Formula; Symmetry; System; Functional; Remark; Net spin on the atom (in its Voronoi cell) [electrons]
4H-silicon carbide; P6_3mc; F_C-Sc_Si associate, 4H polytype, charge +1, spin 1/2, on the hexagonal site of C and the quasi-cubic site of Si, about Cs symmetry, nucleus: Si with 3 C at 1.85 to 1.86 Å, with the most spin; PBEsol on HSE06 geometries; -; 0.374
m-hafnia; -; F_O-Sn_Hf associate, charge 0, spin 1/2, on the O site with 3 Hf at a mean 2.08 Å, about C1 symmetry, nucleus: Sn with 5 O at 2.05 to 2.32 Å and 1 F at 2.34 Å, part of the defect and with the most spin; PBEsol on HSE06 geometries; this charge is never the stable one; 0.366
rutile titania; -; point defect Co_Ti, charge 0, spin 1/2, about C1 symmetry, nucleus: Ti with 6 O at 1.88 to 2.01 Å, 3.5 Å from the atom with the most spin; PBEsol on HSE06 geometries; a lower, rearranged state exists; 0.000
ordered Hf0.5Zr0.5O2; Pc; C_O-Ta_Hf associate, polar orthorhombic phase, Hf and Zr in alternate (001) planes, charge 0, spin 1/2, on the O site with 2 Hf and 1 Zr at a mean 2.11 Å, about C1 symmetry, nucleus: Zr with 6 O at 2.04 to 2.30 Å and 1 C at 2.26 Å, 2.26 Å from the atom with the most spin; DD-PBE0 on HSE06 geometries; this charge is never the stable one; 0.007